Simulation summary

r²SCAN gives hexagonal BaAg4Al6 (space group P-6m2, No. 187) a density of 5.70 g/cm³, an energy above competing phases of 17 meV/atom, a cohesive energy of 3.35 eV/atom and a states at Fermi level of 0.25 per eV per atom. r2SCAN+U predicts that rhombohedral Sc3CrO6 (space group R-3, No. 148) has a density of 4.14 g/cm³ and an energy above competing phases of -7 meV/atom. r2SCAN+rVV10 gives hexagonal PaSc (space group P-6m2, No. 187) a density of 9.64 g/cm³, an energy above competing phases of 86 meV/atom, a cohesive energy of 5.45 eV/atom and a states at Fermi level of 1.85 per eV per atom. As measured, Cu3ScSe3 (trigonal, Cu2Gd2/3Se2 type) has a density of 6.34 g/cm³ (X-ray). r²SCAN predicts that rhombohedral Cu3ScSe3 (space group R-3, No. 148) has a density of 6.07 g/cm³, an energy above competing phases of 24 meV/atom and a cohesive energy of 4.11 eV/atom. r²SCAN predicts that LiAlSi (space group F-43m) has a density of 1.99 g/cm³, an energy above competing phases of -102 meV/atom and a cohesive energy of 3.53 eV/atom. Measurements on FePO4 (P3121) find a density of 3.02 g/cm³ (α, trigonal). r²SCAN gives rodolicoite (iron phosphate) a density of 3.01 g/cm³, an energy above competing phases of 10 meV/atom and a cohesive energy of 5.34 eV/atom. r2SCAN+rVV10 predicts that Sb3O7F (space group Cmmm) has a density of 6.34 g/cm³, an energy above competing phases of 42 meV/atom and a cohesive energy of 4.22 eV/atom. Experimentally, ZrMo2O8 (monoclinic, C2/c) has a density of 4.771 g/cm³ (powder, X-ray density, X-ray diffraction). r2SCAN+rVV10 gives monoclinic zirconium molybdate (space group C2/m, No. 12) a density of 4.35 g/cm³, an energy above competing phases of 27 meV/atom and a cohesive energy of 6.22 eV/atom. r2SCAN+rVV10 gives monoclinic Bi2OS2 (space group C2/m, No. 12) a density of 7.11 g/cm³, an energy above competing phases of 56 meV/atom and a cohesive energy of 3.55 eV/atom. r²SCAN gives TiP-type zirconium monoarsenide (space group P63/mmc, No. 194) a density of 6.73 g/cm³, an energy above competing phases of -221 meV/atom, a cohesive energy of 5.60 eV/atom and a states at Fermi level of 0.34 per eV per atom. r²SCAN predicts that tetragonal FeSb2O6 (space group P42/mnm, No. 136) has a density of 6.36 g/cm³, an energy above competing phases of 16 meV/atom, a cohesive energy of 4.53 eV/atom and a states at Fermi level of 0.18 per eV per atom. r2SCAN+U gives tetragonal CsBa2Cr2F11 (space group I4/mmm, No. 139) a density of 4.34 g/cm³ and an energy above competing phases of -5 meV/atom. r²SCAN predicts that Ti2Sn3O10 (space group Cmm2) has a density of 5.92 g/cm³, an energy above competing phases of 32 meV/atom and a cohesive energy of 5.56 eV/atom. r2SCAN+rVV10 gives tetragonal Au2AlBS4 (space group I-4, No. 82) a density of 6.42 g/cm³, an energy above competing phases of 170 meV/atom and a cohesive energy of 4.17 eV/atom. r²SCAN gives cubic ordered Zr0.75Ti0.25O2 (space group P-43m, No. 215) a density of 5.70 g/cm³, an energy above competing phases of 18 meV/atom and a cohesive energy of 7.33 eV/atom. Experiment gives Zr2Ni3 (amorphous) a density of 7.81 g/cm³. r²SCAN gives orthorhombic Zr2Ni3 (space group Fdd2, No. 43) a density of 7.92 g/cm³, an energy above competing phases of 54 meV/atom, a cohesive energy of 5.45 eV/atom and a states at Fermi level of 0.65 per eV per atom. optB88-vdW predicts that rhombohedral ScInTe3 (space group R3m, No. 160) has a density of 5.37 g/cm³ and an energy above competing phases of 14 meV/atom. r2SCAN+U predicts that spiroffite (Mn2Te3O8) has a density of 4.99 g/cm³ and an energy above competing phases of -18 meV/atom. r²SCAN gives cubic Sr2CrTaO6 (space group Fm-3m, No. 225) a density of 6.83 g/cm³, an energy above competing phases of -63 meV/atom and a cohesive energy of 6.36 eV/atom. r²SCAN predicts that monoclinic NaYMgMoO6 (space group P21, No. 4) has a density of 4.79 g/cm³, an energy above competing phases of 16 meV/atom and a cohesive energy of 5.77 eV/atom. r2SCAN+rVV10 gives Ba5Hf4S13 (space group I4/mmm) a density of 5.39 g/cm³, an energy above competing phases of 14 meV/atom and a cohesive energy of 5.72 eV/atom. r²SCAN predicts that CeHf3O8 (space group P-1) has a density of 9.10 g/cm³, an energy above competing phases of 62 meV/atom and a cohesive energy of 7.53 eV/atom. r2SCAN+rVV10 predicts that CaCuN (space group P42/mmc) has a density of 4.34 g/cm³, an energy above competing phases of -56 meV/atom and a cohesive energy of 4.40 eV/atom. r²SCAN gives hexagonal NbVGeC (space group P63mc, No. 186) a density of 7.26 g/cm³, an energy above competing phases of 34 meV/atom, a cohesive energy of 6.19 eV/atom and a states at Fermi level of 0.46 per eV per atom. Experimentally, K2Si4O9 (phase not stated) has a density of 2.335 g/cm³. r²SCAN predicts that K2Si4O9 (space group P63/m) has a density of 3.08 g/cm³, an energy above competing phases of -6 meV/atom and a cohesive energy of 5.90 eV/atom. r²SCAN gives PaZnGa (space group P63/mmc) a density of 10.32 g/cm³, an energy above competing phases of -1 meV/atom, a cohesive energy of 3.81 eV/atom and a states at Fermi level of 0.72 per eV per atom. r2SCAN+rVV10 predicts that wurtzite germanium carbide (space group P63mc, No. 186) has a density of 5.94 g/cm³ and a cohesive energy of 5.54 eV/atom. r²SCAN predicts that trigonal Sc6Se5 (space group P-3m1, No. 164) has a density of 4.76 g/cm³, a cohesive energy of 5.00 eV/atom and a states at Fermi level of 0.529 per eV per atom. r²SCAN predicts that cubic Y6Al2O (space group Fm-3m, No. 225) has a density of 4.57 g/cm³, an energy above competing phases of 77 meV/atom, a cohesive energy of 4.72 eV/atom and a states at Fermi level of 0.67 per eV per atom. r²SCAN predicts that MgCdSn2P4 (space group I-4) has a density of 4.09 g/cm³, an energy above competing phases of -1 meV/atom and a cohesive energy of 3.15 eV/atom. r2SCAN+rVV10 gives rhombohedral Ba2IrGe (space group R3m, No. 160) a density of 6.14 g/cm³ and a cohesive energy of 4.52 eV/atom. In experiments on ZnAl2Te4 (I-4), the density is 4.95 g/cm³ (defect chalcopyrite, structure assignment uncertain). r²SCAN gives ZnAl2Te4 (space group I-4) a density of 4.81 g/cm³, an energy above competing phases of -15 meV/atom and a cohesive energy of 3.11 eV/atom.